Simulation summary

HISS run on V_O–NH complex near the m-HfO2(001)/a-SiO2 interface, at a depth of 0.2 Å in monoclinic HfO2 from interface 1 (remark: one site in one model; shallow levels aren't counted) finished: equilibrium defect charge state for EF at the monoclinic HfO2 VBM = 2 e, stable charge state for a Fermi level at the conduction band bottom of monoclinic HfO2 = 0.00 e